First-principles data

Crystal	Symmetry	System	lab value	Functional	Remark	Result
Li2BeSiTe4	P1, triclinic	(001) in-plane biaxial strain of +4.5%	-	PBEsol	-	cell parameter a 7.571 Å; lattice parameter b 7.656 Å; cell parameter along the c axis 8.571 Å; mass density 3.912 g/cm3; ⟨dNN⟩ 2.471 Å; minimum first-shell distance around Be 2.261 Å
ZrSi7C3Ge5	R3m, rhombohedral	-	-	PET-MAD-S 1.6 (machine-learned potential)	without LO-TO splitting	ω_max(Γ) 770 cm⁻¹
barium technetium selenide Ba2TcSe4	I4/mmm, tetragonal	-	-	TM	-	calculated band gap 0.00 eV
brookite TiO2	-	+4.5% shear deformation between [010] and [001]	unstrained TiO2 (anatase, I41/amd): hole mass = 0.8 m_e (298 K)	SCAN	-	hole conductivity effective mass (directional harmonic mean) 1.584 m_e
Mg2SnSiN4	I-4, tetragonal	-	-	PBEsol	-	mean atomic volume 12.2 Å³ per atom
Zr3Se2	I4/mmm	at 3 GPa	-	MS-PBEl	-	electronic density of states near the Fermi level (within about 0.2 eV) 0.390 states/eV per atom
Al2SiSe	R-3m, rhombohedral	-	-	MACE-MPA-0 (machine-learned potential)	-	mean atomic volume 18.0 Å³ per atom
calcium molybdenum oxide CaMoO4	P4/nbm, tetragonal	-	CaMoO4 (I41/a): refractive index = 1.97	B3PW91	-	photon energy at which the absorption coefficient reaches 10 μm⁻¹ 5.557 eV; reflectance R at λ = 589 nm 12.29 %; n at 589 nm 2.079; extinction coefficient at 589 nm 0.000; n at 193 nm 2.647; extinction coefficient at 193 nm 1.381